- gaseous Au(PH3), name: (phosphine)gold: ωB97M-V without VV10//ωB97X-D3(BJ) electric dipole moment 3.92 D
- gaseous In(HCOO)Cl2: ωB97X-D3(BJ) electric dipole moment 2.30 D
- gaseous SbEt2: PBE0-D3(BJ) molecular dipole moment 1.04 D, HOMO eigenvalue -5.53 eV, computed HOMO–LUMO gap 3.14 eV, zero-point vibrational correction 340.7 kJ/mol, absolute entropy at 298 K (standard state) 378 J/(mol K), calculated harmonic wavenumber of the strongest IR absorption band 3034 1/cm
- gaseous Zn(hfac)2, hfac: hexafluoroacetylacetonato: PBE0-D3(BJ) molecular dipole moment 0.00 D, HOMO eigenvalue -8.37 eV, computed HOMO–LUMO gap 5.12 eV, zero-point vibrational correction 354.7 kJ/mol, absolute entropy at 298 K (standard state) 717 J/(mol K), calculated harmonic wavenumber of the strongest IR absorption band 1243 1/cm
- an isolated pair of neutral As and Se atoms, lowest electronic state found, positive if the Se end is positive: scalar-relativistic r2SCAN net electric dipole at a pair distance of 0.6 Å 0.48 D, net electric dipole at a pair distance of 0.7 Å 0.70 D, net electric dipole at a pair distance of 0.8 Å 0.78 D, net electric dipole at a pair distance of 0.9 Å 0.85 D, net electric dipole at a pair distance of 1 Å 0.90 D, net electric dipole at a pair distance of 1.1 Å 0.92 D
- gaseous GeMe3(NHtBu): PBE0-D3(BJ) molecular dipole moment 0.57 D, HOMO eigenvalue -6.19 eV, computed HOMO–LUMO gap 5.89 eV, zero-point vibrational correction 651.9 kJ/mol, absolute entropy at 298 K (standard state) 493 J/(mol K), calculated harmonic wavenumber of the strongest IR absorption band 837 1/cm
- gaseous BH2(OMe): PBE0-D3(BJ) molecular dipole moment 1.63 D, HOMO eigenvalue -8.62 eV, computed HOMO–LUMO gap 8.11 eV, zero-point vibrational correction 167.5 kJ/mol, absolute entropy at 298 K (standard state) 268 J/(mol K), calculated harmonic wavenumber of the strongest IR absorption band 1401 1/cm
- isolated system of one neutral boron atom and one neutral cadmium atom, lowest electronic state found, positive if the Cd end is positive: scalar-relativistic r2SCAN net electric dipole at a pair distance of 0.4 Å 0.06 D, net electric dipole at a pair distance of 0.45 Å -0.22 D, net electric dipole at a pair distance of 0.5 Å -2.41 D, net electric dipole at a pair distance of 0.6 Å -2.47 D, net electric dipole at a pair distance of 0.7 Å -1.80 D, net electric dipole at a pair distance of 0.8 Å -1.44 D
- gaseous n-C3F7I, name: heptafluoro-1-iodopropane: ωB97M-V without VV10//ωB97X-D3(BJ) electric dipole moment 1.04 D
- isolated system of one neutral rhenium atom and one neutral mercury atom, lowest electronic state found, positive if the Hg end is positive: scalar-relativistic r2SCAN net electric dipole at a pair distance of 2.8 Å 0.81 D
- gaseous WH(BH2O)Cl4: ωB97X-D3(BJ) (remark: a species has a lower, rearranged form) electric dipole moment 2.28 D
- gaseous Mn(SiCl3)(CO)5, from the crystal with space group P21/c, 8 formula units per primitive cell: rev-vdW-DF2 electric dipole moment 2.65 D, average manganese–carbon bond length 1.839 angstrom, average manganese–silicon bond length 2.404 angstrom
- gaseous InH3(NHMe2): PBE0-D3(BJ) molecular dipole moment 4.56 D, HOMO eigenvalue -7.28 eV, computed HOMO–LUMO gap 6.72 eV, zero-point vibrational correction 297.0 kJ/mol, absolute entropy at 298 K (standard state) 363 J/(mol K), calculated harmonic wavenumber of the strongest IR absorption band 1749 1/cm
- gaseous SeMe(OtBu): PBE0-D3(BJ) molecular dipole moment 1.59 D, HOMO eigenvalue -6.09 eV, computed HOMO–LUMO gap 5.52 eV, zero-point vibrational correction 427.8 kJ/mol, absolute entropy at 298 K (standard state) 408 J/(mol K), calculated harmonic wavenumber of the strongest IR absorption band 1211 1/cm
- gaseous Hf(cyclo[NSiH2NHSiH2])(CH3O)(MeCp)(CH3): ωB97X-D3(BJ) electric dipole moment 1.57 D
- gaseous [BiI3]2: PBE0-D3(BJ) molecular dipole moment 2.23 D, HOMO eigenvalue -7.50 eV, computed HOMO–LUMO gap 4.27 eV, zero-point vibrational correction 8.9 kJ/mol, absolute entropy at 298 K (standard state) 614 J/(mol K), calculated harmonic wavenumber of the strongest IR absorption band 166 1/cm
- gaseous Ru(allyl)I(CO)2, name: (allyl)dicarbonyliodoruthenium: ωB97M-V without VV10//ωB97X-D3(BJ) electric dipole moment 5.00 D
- gaseous In(tBu)3, name: tris(tert-butyl)indium: ωB97M-V without VV10//ωB97X-D3(BJ) electric dipole moment 0.16 D
- isolated system of one neutral selenium atom and one neutral krypton atom, lowest electronic state found, positive if the Kr end is positive: scalar-relativistic r2SCAN net electric dipole at a pair distance of 0.7 Å 1.58 D, net electric dipole at a pair distance of 0.8 Å 1.76 D, net electric dipole at a pair distance of 0.9 Å 1.92 D, net electric dipole at a pair distance of 1 Å 2.07 D, net electric dipole at a pair distance of 1.1 Å 2.23 D, net electric dipole at a pair distance of 1.2 Å 2.41 D
- an isolated pair of neutral Ca and In atoms, lowest electronic state found, positive if the In end is positive: scalar-relativistic r2SCAN net electric dipole at a pair distance of 0.6 Å -3.36 D, net electric dipole at a pair distance of 0.7 Å -2.78 D, net electric dipole at a pair distance of 0.8 Å -2.52 D, net electric dipole at a pair distance of 0.9 Å -3.00 D, net electric dipole at a pair distance of 1 Å -3.83 D, net electric dipole at a pair distance of 1.1 Å -4.66 D
- gaseous Sc(tBu)3: PBE0-D3(BJ) molecular dipole moment 0.00 D, HOMO eigenvalue -5.14 eV, computed HOMO–LUMO gap 4.42 eV, zero-point vibrational correction 933.3 kJ/mol, absolute entropy at 298 K (standard state) 592 J/(mol K), calculated harmonic wavenumber of the strongest IR absorption band 2974 1/cm
- an isolated pair of neutral Na and Al atoms, lowest electronic state found, positive if the Al end is positive: scalar-relativistic r2SCAN net electric dipole at a pair distance of 1.4 Å -3.96 D, net electric dipole at a pair distance of 1.5 Å -4.06 D, net electric dipole at a pair distance of 1.6 Å -4.14 D, net electric dipole at a pair distance of 1.8 Å -4.35 D, net electric dipole at a pair distance of 2 Å -2.96 D, net electric dipole at a pair distance of 2.2 Å -3.61 D
- isolated system of one neutral selenium atom and one neutral molybdenum atom, lowest electronic state found, positive if the Mo end is positive: scalar-relativistic r2SCAN net electric dipole at a pair distance of 0.3 Å -3.87 D, net electric dipole at a pair distance of 0.35 Å 1.10 D, net electric dipole at a pair distance of 0.4 Å 0.66 D, net electric dipole at a pair distance of 0.45 Å -0.20 D, net electric dipole at a pair distance of 0.5 Å -1.19 D, net electric dipole at a pair distance of 0.6 Å -2.82 D
- gaseous Pt(C8H5F3NO)2 (C8H5F3NO has SMILES [O-]C(=Cc1ccccn1)C(F)(F)F), from the crystal with space group P-1, 2 formula units per primitive cell: rev-vdW-DF2 electric dipole moment 0.70 D, average platinum–oxygen bond length 1.996 angstrom, average platinum–nitrogen bond length 2.045 angstrom